Computed values

formula & symmetry & case & method & remark & result \\
\hline
free-standing Hf₀.₅Zr₀.₅O₂ slab (parent phase: polar orthorhombic Pca21, orientation: (001), cation layers: 4) & - & spontaneous polarization along c, Hf/Zr/Hf/Zr plane sequence, 1 OH⁻/26 Å² added to the + face, 1 H⁺/26 Å² to the − face & HSE06 on r2SCAN+rVV10 geometries & not checked against measurements; sensitive to the arrangement of H & vacuum level at the polarization's positive face minus that at its negative face 0.06 eV \\
InAs & F-43m & S on As's site at the intrinsic stacking fault on (111), charge +1 & HSE06 on r2SCAN geometries (VASP) & not checked against measurements; uncertain by about 0.005 eV from the potential step across the fault & segregation energy (on the site nearest the fault plane, negative if bound, from the side of the polar fault on which the guest's energy is lower) -0.001 eV; segregation energy (on the lowest site near the fault, negative if bound, from the side of the polar fault on which the guest's energy is lower) -0.010 eV \\
intermediate minimum on the potential energy surface for the gas-phase ligand exchange B(CH₃)₃ + Zn(C₂H₅)₂ → B(CH₂CH₃)(CH₃)₂ + Zn(C₂H₅)(CH₃) & - & singlet, with both the reactant and the product bonds & ωB97X-D3(BJ) & - & C-Zn Mayer bond order (additional bond between the two reactants) 0.20; total Hirshfeld charge on the first reactant's atoms -0.25 e \\
amorphous InGaZnO₄ (a-InGaZnO₄) & - & O atom (bonded to 2 In and 2 Zn; 3.29 Å from the defect) at interstitial H (charge +1; as a hydroxyl; nearest metals Zn at 2.3 Å, Zn at 2.6 Å, Zn at 2.6 Å, Zn at 2.7 Å and Ga at 2.8 Å) & r2SCAN & such values missed their lab check; a learned potential made the glass & quadrupole coupling C_Q of ¹⁷O -3.04 MHz; field-gradient asymmetry η 0.11 \\
reaction Ru(dmbd)(CO)* → Ru(CO)* + dmbd* on Ru(10-15) & - & dmbd: 2,3-dimethylbutadiene & r2SCAN+rVV10//rev-vdW-DF2 & this method puts whole depositions too far uphill & reaction energy (each species adsorbed separately) -0.23 eV \\
gaseous Mn(MeCp)(CO)3 & - & name: tricarbonyl(methylcyclopentadienyl)manganese & B2GP-PLYP-D3(BJ)//ωB97X-D3(BJ) & this method's mean absolute error is over its lab check's limit; the double hybrid and the other functionals disagree & adiabatic ionization energy 8.63 eV \\
amorphous In-Ga-Zn-O (In:Ga:Zn = 2:1:1) & - & 11 O atoms (those within 4 Å of the defect) at interstitial H (charge -1; as H on metal; nearest metals Zn at 1.5 Å, Ga at 2.1 Å, In at 2.6 Å, In at 3.2 Å and Ga at 3.5 Å) & r2SCAN & not checked against measurements; a learned potential made the glass; usually not the lowest form at this charge; without the cell's charged background, about 0.2 eV higher per unit of positive charge & mean initial-state O 1s binding-energy shift (relative to the same atoms without the defect) -0.09 eV \\
clean tungsten (110) surface & - & reaction [C2H3O2]* + Mo(PhEt)2 → [C2H3O2]Mo(PhEt)* + PhEt (Mo(PhEt)2 = bis(ethylbenzene)molybdenum) at a full inhibitor layer of acetic acid (bound by AcOH → C2H3O2* + ½ H2; 7.4 per nm²), 1.48 nm² slab cell, gas phase at 10 Pa & transition-state theory on r2SCAN+rVV10 & not checked against measurements; from a constrained structure, not a true saddle; with estimated vibrations & Arrhenius activation energy of the reaction from the adsorbed state (250 °C) 1.79 eV; log10 of the prefactor of the reaction from the adsorbed state in s⁻¹ (250 °C) 11.6; log10 of the rate constant of the reaction from the adsorbed state in s⁻¹ (250 °C) -5.6; log10 of the reverse rate constant in s⁻¹ (250 °C) 12.0; log10 of the reaction probability per collision (250 °C) -17.8 \\
V_N near the Si₃N₄/GaN interface on the polar faces of GaN & - & 1.4 Å into the GaN from interface 1, the Ga face, (0001), of GaN against Si3N4, total charge +1, reaction: the N vacancy + H2 → 2 H on its cations & HSE06 + transition-state theory with a kT/h prefactor & one path at one site in one model; not checked against measurements & log10 of the zero-point-corrected reverse rate per second (at 125 °C) -12.3; log10 of the zero-point-corrected reverse rate per second (at 400 °C) -1.8 \\
amorphous In2O3 & - & O atom (bonded to 4 In; 2.91 Å from the defect) at interstitial H (charge -1; as H on metal; nearest metals In at 1.8 Å, In at 2.0 Å, In at 3.1 Å, In at 3.4 Å and In at 3.4 Å) & HSE06 on r2SCAN geometries & such values missed their lab check; a learned potential made the glass; usually not the lowest form at this charge; includes a lasting rearrangement of the glass & quadrupole coupling C_Q of ¹⁷O 2.57 MHz \\
the gas-phase dissociation HfF3(NH2) → HfF3 + NH2 & - & - & PBE0-D3(BJ)//ωB97X-D3(BJ) & not checked against measurements & bond dissociation energy at 0 K 4.51 eV \\
clean C54-TiSi₂(001) & - & surface Ti atom (bonded to 6 Si, and to F and N of the adsorbate; 0.1 Å above the adsorbate-free surface's top heavy atom) beside reacted NF3 (split into N (on Si and Ti), F (on Si) and 2 × F (on Ti)), 0.64 nm⁻² coverage & r2SCAN ΔSCF on r2SCAN+rVV10 geometries & its lab check passed, but had no case like this; the thin slab distorts; the surface is metastable, as it has a lower form; its calibration, in a metal, may not carry over; other products may be lower & core-level Ti 2p3/2 binding energy (from the Fermi level, calibrated to one measured line) 454.65 eV \\
transition state for diffusion of O into the Ru/Si-terminated CsCl-type RuSi(110) surface & - & 1.4 O/nm², most stable subsurface site at depth ≤ 2.15 Å ↔ most stable site at depth 2.15–4.3 Å & rev-vdW-DF2 & - & height of O above the clean surface's top atoms -2.08 Å; distance from O to the nearest Si 1.72 Å; distance from O to the nearest Ru 2.04 Å; Bader charge of O -1.51 e \\
amorphous In-Ga-Zn oxide (In:Ga:Zn = 2:2:1) & - & O atom (neighbours Ga at 1.93 Å (which has 6 O), In at 2.14 Å (6 O), In at 2.17 Å (5 O), In at 2.27 Å (6 O); 2.45 Å from the defect) at interstitial H (charge -1; as H on metal; nearest metals Zn at 1.9 Å, In at 1.9 Å, In at 2.1 Å, In at 3.2 Å and In at 3.3 Å) & LAK ΔSCF on r2SCAN geometries & not checked against measurements; a learned potential made the glass; usually not the lowest form at this charge; without the cell's charged background, about 0.2 eV higher per unit of positive charge & core-level O 1s binding-energy shift (relative to its element's mean in the defect-free film) -0.51 eV \\
amorphous In-Ga-Zn-O (In:Ga:Zn = 3:2:1) & - & Ga atom (bonded to 4 O; 2.65 Å from the defect) at interstitial H (charge +1; as a hydroxyl; nearest metals In at 2.4 Å, In at 2.6 Å, Ga at 2.6 Å, Ga at 2.6 Å and Zn at 2.7 Å) & r2SCAN & such values missed their lab check; a learned potential made the glass; the sign means little, as η is near 1 & quadrupole coupling C_Q of ⁷¹Ga -12.9 MHz; field-gradient asymmetry η 0.99 \\
aqueous Si(NH₂)₃-OSiH₃ + HF reaction (Si–O cleavage, silicon oxynitride cluster model) & - & associative pathway, 3 additional explicit waters, etchant concentration 1 mol/L & ωB97M-V/C-PCM//B3LYP-D4 & this method missed its lab check; probably overstates the barrier, as another protonated group would leave first & Gibbs energy barrier at 25 °C (largest rise from the reactants or any minimum reached first, even off the path) 76.3 kJ/mol; log10 of the Eyring rate per bond in s⁻¹ (25 °C, 1 mol/L of etchant) -0.6 \\
4H-SiC & P63mc & Cr on Si's site, 4H polytype, charge +1, spin 1/2, on the hexagonal site of Si, about C1 symmetry, nucleus: Si with 4 C at 1.88 to 1.91 Å, 3.1 Å from the atom with the most spin, mean of 3 alike & HSE06 & the isotropic part lacks core polarization & isotropic ²⁹Si hyperfine coupling a -17.3 MHz; axial ²⁹Si hyperfine coupling b (A∥ = a + 2b) -1.16 MHz \\
initially unpassivated copper (110) surface with chlorine adsorbed to an areal density of 5.6 atoms/nm² & - & reaction HCl(g) → Cl(surface) + 1/2 H2(g), 0.72 nm² surface cell & rev-vdW-DF2//r2SCAN+rVV10 & r2SCAN+rVV10 missed its lab check & mean reaction energy (from zero up to this coverage) -1.36 eV \\
amorphous In-Ga-Zn oxide (In:Ga:Zn = 2:3:1) & - & metal with a share of the trapped electrons at an O vacancy (charge 0) & LAK on r2SCAN geometries & such values missed their lab check, which had only other elements; a learned potential made the glass; some sites may ionize in a larger cell & size of the quadrupole coupling C_Q of ¹¹⁵In (mean over 5 sites where that is In) 258 MHz; size of the quadrupole coupling C_Q of ¹¹⁵In (lowest of 5 sites where that is In) 102 MHz; size of the quadrupole coupling C_Q of ¹¹⁵In (highest of 5 sites where that is In) 340 MHz; scatter (1σ) of the size of the quadrupole coupling C_Q of ¹¹⁵In (over 5 sites where that is In) 92 MHz \\
an N vacancy near the interface of SiO2 on GaN(1-100) & - & 4.4 Å into the GaN from interface 2, at a site bonded to 4 Ga & HSE06 & one site in one model; a metastable level; this method missed its lab check & vertical level above valence band of GaN (charge +3 to +2) 1.33 eV; relaxation energy after the vertical transition (charge +3 to +2) 0.96 eV; vertical level above valence band of GaN (charge +2 to +3) -0.43 eV; relaxation energy after the vertical transition (charge +2 to +3) 0.80 eV; mass-weighted displacement ΔQ between the charge states (+3/+2) 4.1 amu^½ Å \\
gas-phase reaction BiH2(iBu) → BiH + isobutane & - & - & transition-state theory on CCSD(T)//PBE0-D3(BJ) & not checked against measurements; the products need a change of spin & log10 of the high-pressure rate constant in s⁻¹ (200 °C) -2.7; log10 of the high-pressure rate constant in s⁻¹ (300 °C) 0.1; log10 of the high-pressure rate constant in s⁻¹ (400 °C) 2.1 \\
adsorbate-free MgO(100) & - & etch step CHF3(g) → CHF2 (on 1 Mg and 1 O) + F (on 1 Mg) (CHF3 breaking its C-F bond), 1.41 nm² surface cell & rev-vdW-DF2//r2SCAN+rVV10 & not checked against measurements & activation barrier (from the adsorbed state) 2.32 eV; transition-state energy (relative to the separated reactants) 2.07 eV; reverse barrier 2.18 eV; overall barrier (largest rise from any state to a later one) 2.32 eV \\
gas-phase reaction CH3CHNCH3 → CH3CHN + CH3 & - & - & ωB97M-V//PBE0-D3(BJ) & - & reaction enthalpy at 298 K 311.9 kJ/mol \\
TiOBr₂ → TiBr₂ + O (gas phase) & - & - & r2SCAN-D4//ωB97X-D3(BJ) & not checked against measurements & bond dissociation energy at 0 K 6.82 eV \\